Simulation summary

scission of surface-bound RhH(PF3)2 into surface-bound RhH(PF3) and PF3 on the Al/Rh termination of RhAl(110) by harmonic transition-state theory on optB88-vdW//rev-vdW-DF2 (remark: the same calculation in rev-vdW-DF2 missed its lab check on barriers; no saddle, as the path falls straight to the products) => lg(k_fwd/s⁻¹) at 200 °C 6.4, lg(k_fwd/s⁻¹) at 300 °C 7.6, lg(k_fwd/s⁻¹) at 400 °C 8.5, log₁₀(k_−1/s⁻¹), reverse step, per site with θ = 1 for each reacting adsorbate, T = 300 °C 3.9
SiBrI(ads) → SiBr(ads) + I(ads) on Si-terminated Mo3Si(110) by harmonic transition-state theory on RPBE//rev-vdW-DF2 => lg(k_fwd/s⁻¹) at 200 °C 11.1, lg(k_fwd/s⁻¹) at 300 °C 11.4, lg(k_fwd/s⁻¹) at 400 °C 11.6, log₁₀(k_−1/s⁻¹), reverse step, per site with θ = 1 for each reacting adsorbate, T = 300 °C 9.5
bond scission of adsorbed CH3CH2CHCH2 that gives CH3CHCHCH2* and H* on rhodium (111) by harmonic transition-state theory on RPBE//rev-vdW-DF2 => lg(k_fwd/s⁻¹) at 200 °C 9.8, lg(k_fwd/s⁻¹) at 300 °C 10.3, lg(k_fwd/s⁻¹) at 400 °C 10.7, log₁₀(k_−1/s⁻¹), reverse step, per site with θ = 1 for each reacting adsorbate, T = 300 °C 6.5, common logarithm of the reaction probability per molecule striking the surface from the gas at 300 °C -6.4
surface dissociation of SiO* to O* + Si* on Mo(110) precovered by silicon (16.9 atoms nm⁻²), simulation cell of 1.12 nm² in the surface plane by harmonic transition-state theory on rev-vdW-DF2 (remark: this method missed its lab check on clean surfaces' barriers; the barrier may be too high, as the path starts above the reactants' lowest state) => lg(k_fwd/s⁻¹) at 200 °C 6.3, lg(k_fwd/s⁻¹) at 300 °C 7.4, lg(k_fwd/s⁻¹) at 400 °C 8.2, common logarithm of the reaction probability per molecule striking the surface from the gas at 300 °C 0.0
cyclo[CH(SiCl3)CHCHCHCH]* -> cyclo[CH(SiCl2)CHCHCHCH]* + Cl* on Si-terminated TaSi2(10-12) by harmonic transition-state theory on RPBE//rev-vdW-DF2 => lg(k_fwd/s⁻¹) at 200 °C -4.8, lg(k_fwd/s⁻¹) at 300 °C -1.7, lg(k_fwd/s⁻¹) at 400 °C 0.6, log₁₀(k_−1/s⁻¹), reverse step, per site with θ = 1 for each reacting adsorbate, T = 300 °C -3.6, common logarithm of the reaction probability per molecule striking the surface from the gas at 300 °C -22.0
decomposition of adsorbed Si(CH3)3 to adsorbed Si(CH3)2 and adsorbed CH3 on the Ru(0001) surface by harmonic transition-state theory on RPBE//rev-vdW-DF2 => lg(k_fwd/s⁻¹) at 200 °C 10.3, lg(k_fwd/s⁻¹) at 300 °C 10.7, lg(k_fwd/s⁻¹) at 400 °C 11.0, log₁₀(k_−1/s⁻¹), reverse step, per site with θ = 1 for each reacting adsorbate, T = 300 °C 6.4
SiH2OCH(CH3)2(a) → CH3CH(CH3)O(a) + SiH2(a) on the Si-terminated (111) surface of TiSi2 with the C54 structure by harmonic transition-state theory on RPBE//rev-vdW-DF2 => lg(k_fwd/s⁻¹) at 200 °C 10.8, lg(k_fwd/s⁻¹) at 300 °C 11.3, lg(k_fwd/s⁻¹) at 400 °C 11.6, log₁₀(k_−1/s⁻¹), reverse step, per site with θ = 1 for each reacting adsorbate, T = 300 °C 13.1
elementary step CoH(PF3)4* + H* → Co(PF3)4* + H2* on Al/Co-terminated CoAl(110) by harmonic transition-state theory on RPBE//rev-vdW-DF2 (remark: only an estimate, as no saddle converged) => log₁₀(k1/s⁻¹), forward step, per site with θ = 1 for each adsorbed reactant, T = 200 °C 1.3, log₁₀(k1/s⁻¹), forward step, per site with θ = 1 for each adsorbed reactant, T = 300 °C 3.3, log₁₀(k1/s⁻¹), forward step, per site with θ = 1 for each adsorbed reactant, T = 400 °C 4.7, log₁₀(k_−1/s⁻¹), reverse step, per site with θ = 1 for each reacting adsorbate, T = 300 °C 10.8
surface reaction CH3NH2_ads → CH2NH2_ads + H_ads on CoSi2(110), Co/Si termination by harmonic transition-state theory on rev-vdW-DF2 (remark: this method missed its lab check on barriers) => lg(k_fwd/s⁻¹) at 200 °C 1.1, lg(k_fwd/s⁻¹) at 300 °C 3.0, lg(k_fwd/s⁻¹) at 400 °C 4.3, log₁₀(k_−1/s⁻¹), reverse step, per site with θ = 1 for each reacting adsorbate, T = 300 °C 3.9, common logarithm of the reaction probability per molecule striking the surface from the gas at 300 °C -3.9
reaction Al(N(CH3)2)2(Cp)* → Al(N(CH3)2)2* + (Cp)* on Al-terminated θ-CuAl2(001) by harmonic transition-state theory on RPBE//rev-vdW-DF2 => lg(k_fwd/s⁻¹) at 200 °C 4.6, lg(k_fwd/s⁻¹) at 300 °C 6.0, lg(k_fwd/s⁻¹) at 400 °C 7.0, log₁₀(k_−1/s⁻¹), reverse step, per site with θ = 1 for each reacting adsorbate, T = 300 °C 3.5, common logarithm of the reaction probability per molecule striking the surface from the gas at 300 °C -6.5
dissociation of adsorbed NbCl into adsorbed Nb and Cl on Si-terminated NbSi2(10-12) by harmonic transition-state theory on optB88-vdW//rev-vdW-DF2 (remark: the same calculation in rev-vdW-DF2 missed its lab check on barriers) => lg(k_fwd/s⁻¹) at 200 °C -0.8, lg(k_fwd/s⁻¹) at 300 °C 1.4, lg(k_fwd/s⁻¹) at 400 °C 3.0
reaction CHOH(a) → HCO(a) + H(a) on δ-Ni2Si(100), Ni termination, b < a < c axis convention by harmonic transition-state theory on r2SCAN+rVV10//rev-vdW-DF2 (remark: the same calculation in rev-vdW-DF2 missed its lab check on barriers) => lg(k_fwd/s⁻¹) at 200 °C 8.3, lg(k_fwd/s⁻¹) at 300 °C 9.2, lg(k_fwd/s⁻¹) at 400 °C 9.8, log₁₀(k_−1/s⁻¹), reverse step, per site with θ = 1 for each reacting adsorbate, T = 300 °C 3.0
the reaction Ni(Me-amd)2* + H* → Ni(Me-amd)* + HMe-amd* on Si-terminated NiSi2(111), HMe-amd: N,N'-dimethylacetamidine, Me-amd: N,N'-dimethylacetamidinate by harmonic transition-state theory on optB88-vdW//rev-vdW-DF2 (remark: the same calculation in rev-vdW-DF2 missed its lab check on barriers; the saddle is only one stage's, and another may be higher; DFT didn't follow the whole path) => log₁₀(k1/s⁻¹), forward step, per site with θ = 1 for each adsorbed reactant, T = 200 °C -0.7, log₁₀(k1/s⁻¹), forward step, per site with θ = 1 for each adsorbed reactant, T = 300 °C 1.7, log₁₀(k1/s⁻¹), forward step, per site with θ = 1 for each adsorbed reactant, T = 400 °C 3.4, log₁₀(k_−1/s⁻¹), reverse step, per site with θ = 1 for each reacting adsorbate, T = 300 °C -2.5
NH2NH* → NH2N* + H* on the N-terminated ε-TaN(10-11) surface by harmonic transition-state theory on optB88-vdW//rev-vdW-DF2 (remark: the same calculation in rev-vdW-DF2 missed its lab check on barriers) => lg(k_fwd/s⁻¹) at 200 °C 5.3, lg(k_fwd/s⁻¹) at 300 °C 6.6, lg(k_fwd/s⁻¹) at 400 °C 7.6, log₁₀(k_−1/s⁻¹), reverse step, per site with θ = 1 for each reacting adsorbate, T = 300 °C -1.9
CH3CH(CH3)CH3(ads) → CH3CH(CH2)CH3(ads) + H(ads) on Al-terminated Al3Ti(110) by harmonic transition-state theory on rev-vdW-DF2 (remark: this method missed its lab check on barriers) => lg(k_fwd/s⁻¹) at 200 °C -4.2, lg(k_fwd/s⁻¹) at 300 °C -1.3, lg(k_fwd/s⁻¹) at 400 °C 0.7, log₁₀(k_−1/s⁻¹), reverse step, per site with θ = 1 for each reacting adsorbate, T = 300 °C 3.5, common logarithm of the reaction probability per molecule striking the surface from the gas at 300 °C -13.8
the reaction Si(CH3)3(OC(CF3)(CHC(CF3)(O)))* → hfac* + Si(CH3)3* on Ir(111), hfac: hexafluoroacetylacetonate by harmonic transition-state theory on rev-vdW-DF2 (remark: this method missed its lab check on barriers) => lg(k_fwd/s⁻¹) at 200 °C 0.3, lg(k_fwd/s⁻¹) at 300 °C 2.5, lg(k_fwd/s⁻¹) at 400 °C 4.0, log₁₀(k_−1/s⁻¹), reverse step, per site with θ = 1 for each reacting adsorbate, T = 300 °C 1.9, common logarithm of the reaction probability per molecule striking the surface from the gas at 300 °C -0.5
decomposition of adsorbed MoOBr2 to adsorbed MoOBr and adsorbed Br on the silicon-terminated (10-11) face of hexagonal MoSi2 by harmonic transition-state theory on optB88-vdW//rev-vdW-DF2 (remark: the same calculation in rev-vdW-DF2 missed its lab check on barriers) => lg(k_fwd/s⁻¹) at 200 °C 4.6, lg(k_fwd/s⁻¹) at 300 °C 5.9, lg(k_fwd/s⁻¹) at 400 °C 6.9
reaction Mo((CH3)3CN)2(N(CH3)2)(NH3)* → Mo((CH3)3CN)2(NH3)* + N(CH3)2* on Mo/N-terminated β-Mo2N(001) by harmonic transition-state theory on optB88-vdW//rev-vdW-DF2 (remark: the same calculation in rev-vdW-DF2 missed its lab check on barriers; the program warned about an electronic state; the barrier may be too low, as DFT didn't follow the whole path) => lg(k_fwd/s⁻¹) at 200 °C 4.3, lg(k_fwd/s⁻¹) at 300 °C 5.9, lg(k_fwd/s⁻¹) at 400 °C 7.1, log₁₀(k_−1/s⁻¹), reverse step, per site with θ = 1 for each reacting adsorbate, T = 300 °C 4.3
bond scission of adsorbed CH3C(CH)OH that gives CH2C(CH)OH* and H* on platinum (111) by harmonic transition-state theory on optB88-vdW//rev-vdW-DF2 (remark: the same calculation in rev-vdW-DF2 missed its lab check on barriers) => lg(k_fwd/s⁻¹) at 200 °C 3.2, lg(k_fwd/s⁻¹) at 300 °C 4.9, lg(k_fwd/s⁻¹) at 400 °C 6.1, log₁₀(k_−1/s⁻¹), reverse step, per site with θ = 1 for each reacting adsorbate, T = 300 °C 5.1
the reaction AlH(dmap)* → Al(dmap)* + H* on Al/Ni-terminated NiAl(110), dmap: 1-dimethylamino-2-propoxide by harmonic transition-state theory on optB88-vdW//rev-vdW-DF2 (remark: the same calculation in rev-vdW-DF2 missed its lab check on barriers) => lg(k_fwd/s⁻¹) at 200 °C 10.7, lg(k_fwd/s⁻¹) at 300 °C 11.3, lg(k_fwd/s⁻¹) at 400 °C 11.7, log₁₀(k_−1/s⁻¹), reverse step, per site with θ = 1 for each reacting adsorbate, T = 300 °C 11.5
Al(CH3CH(CH3)O)(C2H5)(ad) → Al(C2H5)(ad) + CH3CH(CH3)O(ad) on γ-TiAl(110) (Al termination) by harmonic transition-state theory on optB88-vdW//rev-vdW-DF2 (remark: the same calculation in rev-vdW-DF2 missed its lab check on barriers) => lg(k_fwd/s⁻¹) at 200 °C 6.9, lg(k_fwd/s⁻¹) at 300 °C 7.9, lg(k_fwd/s⁻¹) at 400 °C 8.6, log₁₀(k_−1/s⁻¹), reverse step, per site with θ = 1 for each reacting adsorbate, T = 300 °C 9.2
the reaction SiF4* → SiF3* + F* on Ru/Si-terminated CsCl-type RuSi(110) by harmonic transition-state theory on r2SCAN+rVV10//rev-vdW-DF2 (remark: the same calculation in rev-vdW-DF2 missed its lab check on barriers; DFT didn't follow the whole path) => lg(k_fwd/s⁻¹) at 200 °C 2.1, lg(k_fwd/s⁻¹) at 300 °C 3.8, lg(k_fwd/s⁻¹) at 400 °C 4.9, log₁₀(k_−1/s⁻¹), reverse step, per site with θ = 1 for each reacting adsorbate, T = 300 °C 2.2, common logarithm of the reaction probability per molecule striking the surface from the gas at 300 °C -9.0
reaction NH3* + Cl* → NH2* + HCl* on Ni/Si-terminated NiSi(010) (axes b < a < c) by harmonic transition-state theory on optB88-vdW//rev-vdW-DF2 (remark: the same calculation in rev-vdW-DF2 missed its lab check on barriers; a lower minimum lies just before the saddle) => log₁₀(k1/s⁻¹), forward step, per site with θ = 1 for each adsorbed reactant, T = 200 °C 1.9, log₁₀(k1/s⁻¹), forward step, per site with θ = 1 for each adsorbed reactant, T = 300 °C 4.2, log₁₀(k1/s⁻¹), forward step, per site with θ = 1 for each adsorbed reactant, T = 400 °C 5.8
bond scission of adsorbed CH3CH2I that gives CH2CH2I* and H* on copper (111) by harmonic transition-state theory on r2SCAN+rVV10//rev-vdW-DF2 (remark: the same calculation in rev-vdW-DF2 missed its lab check on barriers; a reactant or product has no intact minimum) => lg(k_fwd/s⁻¹) at 200 °C -5.2, lg(k_fwd/s⁻¹) at 300 °C -2.1, lg(k_fwd/s⁻¹) at 400 °C 0.1, common logarithm of the reaction probability per molecule striking the surface from the gas at 300 °C -10.8